Computed values

| Crystal | System | Theory | Remark | Isotropic ¹⁷O hyperfine coupling [MHz] | Principal ¹⁷O hyperfine value (smallest in size) [MHz] | Principal ¹⁷O hyperfine value (middle in size) [MHz] | Principal ¹⁷O hyperfine value (largest in size) [MHz] |
|---|---|---|---|---|---|---|---|
| low-density amorphous InGaZnO₄ (5.24 g/cm³) | O atom (neighbours Ga at 1.83 Å (which has 3 O), Ga at 1.87 Å (4 O), Zn at 1.94 Å (4 O); 2.93 Å from the defect) at an O vacancy (charge +1; the missing O was bonded to 2 In and 1 Ga; nearest metals Ga at 1.8 Å, In at 2.3 Å, In at 2.4 Å, Ga at 3.2 Å and In at 3.4 Å) | HSE06 on r2SCAN geometries | not checked against measurements; a learned potential made the glass; this form is never the stable one in HSE06 | -60.5 | -47.7 | -48.1 | -85.6 |